monoclinic radium copper cadmium fluoride RaCuCdF7 in P21/c by r2SCAN+U (remark: the magnetic order is undecided) -> magnetic moment 0.20 μB/atom